compound; space group; system; method; remark; result
the reaction Ni(CO)2* → Ni(CO)* + CO* on Ni/Si-terminated NiSi(111); -; -; RPBE//rev-vdW-DF2; no saddle was found on the path; maximum energy along the proposed reaction path, relative to the adsorbed reactant 0.24 eV
reaction SiF3(CH2CH2SiH3) + H2O → SiH3(CH2CH3) + SiF3(OH) in aqueous solution; -; 1 molar in pure water, molecules treated as undissociated, explicit solvent omitted; DLPNO-CCSD(T)/CBS//B3LYP-D4 plus ωB97M-V/SMD solvation; checked against only a few measurements; free energy of reaction ΔGr (T = 25 °C) -96.0 kJ/mol
ZrO2:Y,Ta (3.12 and 3.12 cat%, respectively) in the monoclinic P21/c phase; -; stress-free, Zr30YTaO64 SQS supercell, one configuration; r²SCAN+rVV10; -; "one third of the trace of the static dielectric tensor at fixed strain 20.0; lowest eigenvalue of the clamped static dielectric tensor 16.2; intermediate principal static dielectric constant (strain-clamped) 21.0; largest principal low-frequency dielectric constant, clamped (fixed strain) 22.7"
clean Si(001)-(2×1) with a top layer of Sb; -; neutral Sb atom on Si's site, lateral cell area of 2.36 nm²; r²SCAN+rVV10; -; "d_mean of the Sb–host bonds, Sb in the 2nd atomic layer 2.73 Å; mean length of the Sb atom's bonds to the host (in the third atomic layer (between the dimer rows)) 2.59 Å; mean length of the Sb atom's bonds to the host (in the fourth atomic layer (between the dimer rows)) 2.58 Å; mean length of the Sb atom's bonds to the host (in the fourth atomic layer (under a dimer row)) 2.54 Å; average Sb–host bond length for Sb in the sixth atomic layer 2.56 Å; mean length of the Sb atom's bonds to the host (in the ninth atomic layer) 2.56 Å"
W(110) substrate with a pseudomorphic Al coating; -; 2 atomic layers; r²SCAN+rVV10; -; "work function (WF) 4.27 eV; min. distance, first deposited layer to substrate tungsten atoms 2.69 Å; Bader partial charge per atom in the first layer 0.55 e; size of the outermost atomic layer's Hirshfeld spin moment, per atom 0.00 μB"
aqueous cleavage of the Si-C bond of Si(OH)3-CH2Cl (a cluster model of a low-k film, as made or after a plasma) by water; -; associative mechanism, in pure water, 3 extra water molecules treated explicitly; LC-ωPBE-D3(BJ)/SMD//B3LYP-D4; "this method missed its lab check; the change with temperature is unreliable"; "log10 of the Eyring rate constant per bond (s⁻¹) in pure water at 80 °C -15.8; log10 of the Eyring rate constant per bond (s⁻¹) in pure water at 160 °C -12.2"
electron-induced heterolytic cleavage TaCl2(NH2) → TaCl(NH2)⁺ + Cl⁻ in the gas phase; -; -; ωB97M-V//ωB97X-D3(BJ); "not checked against measurements; a ground state's spin is unsure; spin-contaminated"; reaction threshold energy from thermochemistry at 0 K 8.54 eV
P substituting for Al at the Σ3 (112)[1-10] symmetric tilt grain boundary in CsCl-type NiAl; -; 4.98 solute atoms per nm²; r²SCAN; -; "shortest P–Ni interatomic distance 2.25 Å; shortest P–Al interatomic distance 2.56 Å; P solute Bader net charge -0.81 e; normal expansion relative to the clean grain boundary -0.09 Å"
Si(110):H (1 H per top Si); -; etch step H2O2(g) → H2O (near the surface, with no covalent bond to it) + O (on the site's own Si and its neighbour Si), with the surface's Si-Si parted (the first reaction of H2O2 near the Si-Si back bond of (*Si)(*SiH)2Si(OH)), 1.25 nm² slab model; r²SCAN+rVV10; not checked against measurements; "initial-state adsorption energy Ead (negative for binding) -0.42 eV; product energy minus the sum of the isolated reactant energies -5.30 eV"
amorphous In-Ga-Zn-O (In:Ga:Zn = 4:1:1); -; "O atom (bonded to 2 In and 1 Ga; to 2 In, 1 Ga and 1 Zn without the defect; 2.67 Å from the defect) at an O vacancy holding two H (charge 0; as two H on metals; the missing O was bonded to 2 In, 1 Ga and 1 Zn; nearest metals Ga at 2.0 Å, In at 2.4 Å, Zn at 2.4 Å, In at 2.5 Å and In at 3.2 Å)"; r²SCAN; "not checked against measurements; a learned potential made the glass; with the core hole its sign may differ"; "ΔEB(O 1s, initial state) with respect to the pristine-film O average -0.12 eV; defect-induced initial-state shift in the O 1s binding energy of the same atom -0.39 eV"
CaNi12B6; No. 166; r2SCAN-relaxed structure; HSE06 + Boltzmann transport with a constant mean free path; not checked against measurements; "transverse orbital magnetoresistance Δρ/ρ at Bλ = 100 T nm (averaged over three axes) 2.5 %; transverse orbital magnetoresistance Δρ/ρ at Bλ = 1000 T nm (averaged over three axes) 50 %; three-axis-averaged longitudinal orbital magnetoresistance at Bλ = 100 T·nm 1.3 %; three-axis-averaged longitudinal orbital magnetoresistance at Bλ = 1000 T·nm 24 %"
Li; Im-3m; r2SCAN structure; r²SCAN; -; ρ₀ × λ, isotropic constant electron mean free path 9.67 ×10⁻¹⁶ Ω m²